Calculated properties

When HfVSn2O8 in Immm, no. 71 is calculated with PBEsol+U, the average volume per atom is 11.7 Å3/atom. We ran r²SCAN+rVV10 on neutral interstitial sulfur (S_i) in MnS2 (manganese disulfide) in Pm, no. 6 (24-atom supercell) and found that its density of states N(E) averaged over approximately E_F ± 0.4 eV is 0.167 states/eV per atom, its total spin moment per cell is 0.001 Bohr magnetons and its maximum spin magnetic moment on a single atom is 3.005 Bohr magnetons. When BaSr2Cu in R-3m, no. 166 is calculated with r²SCAN+SOC (remark: doubtful: it includes the strain energy of another functional's geometry), the ΔH_f is 0.07 eV atom⁻¹. We ran DFT-r2SCAN on the Y5P4S(100) surface in I4/m, no. 87 (film 8.8 angstroms in thickness) and found that its theoretical bandgap energy is 0.00 eV. We ran DFT-PBEsol on TaRhCu3Ni in R3m and found that its ΔH_f is -0.17 eV atom⁻¹. When a neutral copper antisite on the aluminum site (Cu_Al) (14-fold site) in Rh4CuAl3 in Pmmm, no. 47 (32-site supercell, all Δμ = 0 relative to the elemental phases) is calculated with DFT-r2SCAN, the E_f is 2.53 eV. When silicon-site copper (Cu_Si) in CdI2-type silicon disulfide (1 in every 9 substituted) is calculated with MGGAC, the theoretical maximum bandgap in the neighbourhood of the Fermi energy is 1.119 eV and the theoretical E_LUMO − E_HOMO is 0.000 eV. We ran rVV10 on an ultrathin sheet of MnS5F in P1, no. 1 (1L nanosheet) and found that its theoretical bandgap energy is 0.00 eV.